DFT results

Crystal, System, Method, Remark, "Ga 1s binding energy shift in the initial-state approximation, relative to the Ga mean in the pristine film [eV]", Initial-state Ga 1s core-level binding energy shift relative to the same atom in the defect-free structure [eV]
amorphous In-Ga-Zn oxide (In:Ga:Zn = 1:4:1), "Ga atom (bonded to 4 O; 2.97 Å from the defect) at an O vacancy (charge +2; the missing O was bonded to 2 Ga and 1 Zn; nearest metals Zn at 2.0 Å, Ga at 2.4 Å, Ga at 3.0 Å, Zn at 3.5 Å and In at 3.6 Å)", r2SCAN, "not checked against measurements; a learned potential made the glass; without the cell's charged background, about 0.2 eV higher per unit of positive charge; with the core hole its sign may differ", 0.15, 0.35
amorphous Ga-Zn oxide (Ga:Zn = 1:1), "Ga atom (bonded to 4 O; 3.97 Å from the defect) at an O vacancy holding two H (charge 0; as two H on metals; the missing O was bonded to 2 Ga and 1 Zn; nearest metals Ga at 1.7 Å, Ga at 2.9 Å, Ga at 3.1 Å, Zn at 3.6 Å and Ga at 3.7 Å)", r2SCAN, not checked against measurements; a learned potential made the glass; includes a lasting rearrangement of the glass; with the core hole its sign may differ, -0.26, 0.07
amorphous Ga-Zn oxide (Ga:Zn = 5:1), "Ga atom (bonded to 4 O; 3.76 Å from the defect) at an O vacancy with two H 2.7 and 4.2 Å away (charge +2; as one H on metal and a hydroxyl; the missing O was bonded to 3 Ga; the metals nearest to the vacant site are Ga at 2.0 Å, Ga at 2.1 Å, Ga at 2.4 Å, Ga at 2.8 Å and Ga at 3.4 Å)", r2SCAN, "not checked against measurements; a learned potential made the glass; without the cell's charged background, about 0.2 eV higher per unit of positive charge; with the core hole its sign may differ", 0.07, 0.27
amorphous In-Ga oxide (In:Ga = 1:2), "Ga atom (bonded to 4 O; 3.10 Å from the defect) at an O vacancy (charge +2; the missing O was bonded to 3 Ga; nearest metals Ga at 2.2 Å, Ga at 2.6 Å, Ga at 2.6 Å, Ga at 3.1 Å and Ga at 3.2 Å)", r2SCAN, "not checked against measurements; a learned potential made the glass; includes a lasting rearrangement of the glass; without the cell's charged background, about 0.2 eV higher per unit of positive charge; with the core hole its sign may differ", 0.22, 0.07